{"compound": "hexagonal CuF3", "space_group": "P6322", "system": "zinc-on-copper substitution, 1 of 6 replaced", "method": "hybrid DFT (HSE06)", "calculated largest energy gap near the Fermi level [eV]": 2.312, "calculated highest occupied to lowest unoccupied eigenvalue gap [eV]": 0.000, "net magnetic moment of the simulation cell (spin only) [Bohr magnetons]": 1, "maximum local spin moment [Bohr magnetons]": 1.287}
{"compound": "monoclinic CNbTi2", "space_group": "C2/m", "method": "DFT-PBEsol", "V/N [Å3/atom]": 13.9}
{"compound": "tetragonal BiLaPd6", "space_group": "P4/mmm", "system": "tin-on-bismuth substitution, 1 of 4 replaced", "method": "DFT (r2SCAN)", "D(E) averaged from about 0.4 eV below to about 0.4 eV above E_F [states/eV per atom]": 0.333}
{"compound": "tetragonal B4BaPt4", "space_group": "I4/m", "system": "(001) face, t_film = 7.0 Å", "method": "DFT-PBEsol", "remark": "doubtful: this method may have relaxed the cell to another structure than the given one", "surface energy γ [J/m²]": 1.58}
{"compound": "tetragonal AlTa2", "space_group": "I41/amd", "system": "tungsten-on-tantalum substitution (next to 6 Al and 6 Ta), 1 of 16 replaced", "method": "hybrid DFT (HSE06)", "D(E) averaged from about 0.4 eV below to about 0.4 eV above E_F [states/eV per atom]": 0.370}
{"compound": "CoPd", "system": "(0001) film, about 8 Å thick ({111} on the underlying cubic axes), with Ag for the outermost Pd", "method": "PBEsol+DMFT", "maximum long-time d-shell magnetic moment in the paramagnetic phase [Bohr magnetons]": 1.095, "largest equal-time local magnetic moment of any d shell [Bohr magnetons]": 1.701, "quasiparticle mass enhancement": 3.017}
{"compound": "ZrIr2Cu", "space_group": "P4/mmm", "method": "r²SCAN+SOC", "D(E) averaged from about 0.4 eV below to about 0.4 eV above E_F [states/eV per atom]": 0.691}
{"compound": "rhombohedral B2FeInO6", "space_group": "R-3", "system": "zinc-on-indium substitution, 1 of 4 replaced", "method": "vdW-DF", "remark": "not the ground state", "net magnetic moment of the simulation cell (spin only) [Bohr magnetons]": 19, "maximum local spin moment [Bohr magnetons]": 4.063}
{"compound": "wurtzite InN", "space_group": "P63mc", "system": "Mn substituting for In, 6.25% Mn", "method": "DFT (r2SCAN)", "cell parameter a [Å]": 3.531, "lattice parameter c [Å]": 5.703, "average nearest-neighbor distance at the 4-coordinate dopant site [Å]": 1.992, "volume change per atom [%]": -1.599}
{"compound": "Cd4ZnSTe4", "space_group": "Cm", "system": "Br substituting for Te (site 2 of 4), 1 in 12", "method": "DFT-PBEsol", "remark": "doubtful", "substitutional energy [eV]": 0.29}
{"compound": "tetragonal Hf3Si2", "space_group": "P4/mbm", "system": "indium-on-silicon substitution, 1 of 12 replaced", "method": "hybrid DFT (HSE06)", "substitutional energy [eV]": 2.37}
{"compound": "W4Mo4Cr", "space_group": "Fmmm", "system": "(001) surface, 13.2 Å film", "method": "DFT-PBEsol", "D(E) averaged from about 0.2 eV below to about 0.2 eV above E_F [states/eV per atom]": 0.789}
{"compound": "AuInSb", "space_group": "P3m1", "system": "(11-20) surface, 12.2 Å film", "method": "HSEsol", "work function φ [eV]": 4.55}
{"compound": "orthorhombic ordered Cd0.8Hg0.2S", "space_group": "Imm2", "method": "hybrid DFT (HSE06)", "calculated minimum direct band gap [eV]": 1.705}
{"compound": "tetragonal Al8RhY2", "space_group": "P4/mmm", "method": "DFT-PBEsol", "C33 [GPa]": 192.5, "C44 [GPa]": 72.51, "Poisson's ratio from the Hill-averaged bulk and shear moduli": 0.194}
{"compound": "monoclinic CdCu2GeS3Te", "space_group": "Cm", "system": "(010) face, t_film = 11.9 Å", "method": "HISS+SOC", "electron affinity [eV]": 4.10}